Formula; Space group; System; Functional; Remark; Result
SrMg2N2; P-3m1; V_Sr; r2SCAN with HSE06 band edges; further charges may be stable; "transition level above valence band (-1/-2) 0.60 eV; transition level below conduction band (-1/-2) 2.31 eV"
Ag3SbO4; P4122; (100) surface, ending in Ag over 2 O, from the bulk band edges; hybrid DFT (HSE06); -; ionization potential 6.1 eV